{"formula": "tantalum zirconium sulfide (TaZrS4)", "sg": "#10", "xc": "LDA", "remark": "doubtful: it includes the strain energy of another functional's geometry", "E_form [eV per atom]": -1.44}